Within r2SCAN+rVV10, the reaction O-SiH(NMe2)2* + H2O → O-SiH(NMe2)(OH)* + HNMe2 (co-reactant's ligand exchange; following O-H* + SiH(NMe2)3 → O-SiH(NMe2)2* + HNMe2; the grafted Si is bonded to one O of the surface) on low-cristobalite SiO2(101) with 4.9 single silanol groups per square nanometre (1.63 nm² surface cell) (remark: not checked against measurements; other bonds change too; the by-product is still bonded) is found to have a reaction energy excluding product desorption (separated reactants to adsorbed products) of -0.44 eV and a desorption energy of the gas-phase product of 0.00 eV. H transfer from adsorbed CHNH2 to the Si/Ti-terminated C54-TiSi2(131) surface (unit cell with a < b < c) to give CHNH* and H* was studied in r2SCAN+rVV10//rev-vdW-DF2 (remark: not checked against measurements), where its reaction energy E_rxn, non-interacting separate adsorbates equals -0.04 eV.